compound & measured & functional & remark & result \\
\hline
IrO₂(110)/1L MoSSe (S side down) junction & - & r2SCAN+rVV10 with HSE06 band edges & this method failed a lab check: a barrier's change between two contacts, against spectra & n-type barrier height 1.17 eV; p-type barrier height 0.780 eV \\
YAg(100)/cubic PbTiO₃(100) Schottky contact & - & r2SCAN+rVV10 with HSE06 band edges & this method failed a lab check: a barrier's change between two metals on one substrate & n-type barrier height -0.0716 eV; p-type barrier height 2.78 eV \\
Fm-3m Pt(100) on Pnma GeSe(100) & - & r2SCAN+rVV10 with HSE06 band edges & this method failed a lab check: a barrier's change between two metals on one substrate & n-type barrier height 0.645 eV; p-type barrier height 0.687 eV \\
TiN(100)/Al₄C₃(0001) Schottky contact & - & r2SCAN+rVV10 with HSE06 band edges & this method failed a lab check: a barrier's change between two metals on one substrate & n-type barrier height 0.516 eV; p-type barrier height 1.63 eV \\
ScTe(10-10)/TlSe(100) Schottky contact & - & r2SCAN+rVV10 with HSE06 band edges & this method failed a lab check: a barrier's change between two metals on one substrate & n-type barrier height 0.258 eV; p-type barrier height 0.264 eV \\
YSb/GaSb(001) contact & - & r2SCAN with HSE06 band edges & this method failed a lab check: a barrier's change between two contacts on one III–V crystal; this method failed a lab check: a barrier's change between two nitrides or other such compounds on Si or Ge & n-type barrier height 0.626 eV; p-type barrier height -0.0882 eV \\
Nb₅Te₄(100)/Ca₄Bi₂O(001) Schottky contact & - & r2SCAN+rVV10 with HSE06 band edges & this method failed a lab check: a barrier's change between two metals on one substrate & n-type barrier height 1.20 eV; p-type barrier height -0.279 eV \\
RhSi/BP(001) contact & - & r2SCAN with HSE06 band edges & this method failed a lab check: a barrier's change between two contacts on one III–V crystal; this method failed a lab check: a barrier's change between two nitrides or other such compounds on Si or Ge & n-type barrier height 1.31 eV; p-type barrier height 0.633 eV \\
Ni₃Si(100)/Ca₂Sn(100) Schottky contact & - & r2SCAN+rVV10 with HSE06 band edges & this method failed a lab check: a barrier's change between two metals on one substrate & n-type barrier height 0.0854 eV; p-type barrier height 0.294 eV \\
amorphous Ta0.9Si0.1O2.45 on 4H-SiC & - & r2SCAN with hybrid band edges & a learned potential made the glass; this method failed a lab check: barrier for electrons & conduction band offset (Ta₀.₉Si₀.₁O₂.₄₅ relative to 4H-SiC) 0.313 eV \\
Ti₂O₃(0001)/hexagonal CdSe(0001)A Schottky contact & - & r2SCAN+rVV10 with HSE06 band edges & this method failed a lab check: a barrier's change between two metals on one substrate & n-type barrier height -0.615 eV; p-type barrier height 2.07 eV \\
Pd(111)/ferroelectric orthorhombic ZrO₂(110) Schottky contact & - & r2SCAN+rVV10 with HSE06 band edges & this method failed a lab check: a barrier's change between two metals on one substrate & n-type barrier height 2.73 eV; p-type barrier height 2.77 eV \\
I4/mmm WSi2(001) on P21/c TaON(11-1) & - & r2SCAN+rVV10 with HSE06 band edges & this method failed a lab check: a barrier's change between two metals on one substrate & n-type barrier height 0.274 eV; p-type barrier height 2.80 eV \\
Nb₃Ge(110)/AlSb(110) Schottky contact & - & r2SCAN+rVV10 with HSE06 band edges & this method failed a lab check: a barrier's change between two metals on one substrate & n-type barrier height 0.809 eV; p-type barrier height 0.745 eV \\
Fd-3m SrPd2(111) on P-3m1 Ba5Nb4O15(0001) & - & r2SCAN+rVV10 with HSE06 band edges & this method failed a lab check: a barrier's change between two metals on one substrate & n-type barrier height 0.196 eV; p-type barrier height 3.90 eV \\
Mg(0001)/NaF(100) Schottky contact & - & r2SCAN+rVV10 with HSE06 band edges & this method failed a lab check: a barrier's change between two metals on one substrate & n-type barrier height 2.27 eV; p-type barrier height 6.57 eV \\
Cu(111)/ThS₂(001) Schottky contact & - & r2SCAN+rVV10 with HSE06 band edges & this method failed a lab check: a barrier's change between two metals on one substrate & n-type barrier height 0.140 eV; p-type barrier height 1.51 eV \\
Pnma Pt3Ge2(001) on P63/mmc Li3P(10-10) & - & r2SCAN+rVV10 with HSE06 band edges & this method failed a lab check: a barrier's change between two metals on one substrate & n-type barrier height 0.620 eV; p-type barrier height 0.665 eV \\
Au/CdS(000-1) contact & Au on CdS: Schottky barrier for electrons = 0.77 eV & r2SCAN with HSE06 band edges & this method failed a lab check: a barrier's change between two contacts on one III–V crystal; this method failed a lab check: a barrier's change between two nitrides or other such compounds on Si or Ge & n-type barrier height 0.263 eV; p-type barrier height 1.90 eV \\
lithiophosphate-structured Li₃PO₄(110) covered by Pt(111) & - & r2SCAN+rVV10 with HSE06 band edges & - & n-type barrier height 5.23 eV \\
Au/InP(001) contact & Au on InP: Schottky barrier for electrons = 0.52 eV (n-type), Schottky barrier for holes = 0.76 eV ((110) face, 300 K, p-type, atomically clean surface, C-V) & r2SCAN with HSE06 band edges & this method failed a lab check: a barrier's change between two contacts on one III–V crystal; this method failed a lab check: a barrier's change between two nitrides or other such compounds on Si or Ge & n-type barrier height 0.410 eV; p-type barrier height 0.926 eV \\
BaMoO₃(111)/Ba₅Nb₄O₁₅(0001) Schottky contact & - & r2SCAN+rVV10 with HSE06 band edges & this method failed a lab check: a barrier's change between two metals on one substrate & n-type barrier height 0.262 eV; p-type barrier height 3.84 eV \\
V₃Si/Si(111) contact, with segregated Ge & - & r2SCAN with HSE06 band edges & this method failed a lab check: a barrier's change on adding atoms & n-type barrier height 0.449 eV; p-type barrier height 0.670 eV \\
VTc(110)/InP(110) Schottky contact & - & r2SCAN+rVV10 with HSE06 band edges & this method failed a lab check: a barrier's change between two metals on one substrate & n-type barrier height -0.114 eV; p-type barrier height 1.50 eV \\
Sr(0001)/SbI₃(0001) Schottky contact & - & r2SCAN+rVV10 with HSE06 band edges & this method failed a lab check: a barrier's change between two metals on one substrate & n-type barrier height 0.418 eV; p-type barrier height 1.77 eV \\
Ni₃S₂(10-11)/cubic C(100) Schottky contact & - & r2SCAN+rVV10 with HSE06 band edges & this method failed a lab check: a barrier's change between two metals on one substrate & n-type barrier height 4.21 eV; p-type barrier height 1.09 eV \\
I4/mmm TiGa3(101) on P4/nmm LaOF(101) & - & r2SCAN+rVV10 with HSE06 band edges & this method failed a lab check: a barrier's change between two metals on one substrate & n-type barrier height 2.92 eV; p-type barrier height 3.47 eV \\
Mo₂N(001)/MgTa₂O₆(100) Schottky contact & - & r2SCAN+rVV10 with HSE06 band edges & this method failed a lab check: a barrier's change between two metals on one substrate & n-type barrier height 0.647 eV; p-type barrier height 3.80 eV \\
TaC on Ge(111) & - & r2SCAN with HSE06 band edges & this method failed a lab check: a barrier's change between two nitrides or other such compounds on Si or Ge & n-type barrier height 0.511 eV; p-type barrier height 0.142 eV \\
Al(100)/K₂PtCl₄(111) Schottky contact & - & r2SCAN+rVV10 with HSE06 band edges & this method failed a lab check: a barrier's change between two metals on one substrate & n-type barrier height 0.598 eV; p-type barrier height 2.47 eV \\
ThTe(111)/BaMg₂Sb₂(0001) Schottky contact & - & r2SCAN+rVV10 with HSE06 band edges & this method failed a lab check: a barrier's change between two metals on one substrate & n-type barrier height 0.0279 eV; p-type barrier height 1.14 eV \\
TiAl₃(101)/ZnAl₂S₄(111) Schottky contact & - & r2SCAN+rVV10 with HSE06 band edges & this method failed a lab check: a barrier's change between two metals on one substrate & n-type barrier height 0.818 eV; p-type barrier height 2.59 eV \\